{"formula": "zinc-blende Al0.75Sc0.25N co-doped with 8.33% Be on the cation sublattice and 8.33% O on the anion sublattice", "case": "stress-free, one quasi-random Al32Sc12Be4N44O4 cell", "xc": "r2SCAN+rVV10", "effective coordination number (ECN) of Al": 4.0, "mean bond length around Al [angstrom]": 1.900, "effective coordination number (ECN) of Sc": 4.0, "mean bond length around Sc [angstrom]": 2.054, "effective coordination number (ECN) of Be": 3.1, "mean bond length around Be [angstrom]": 1.731}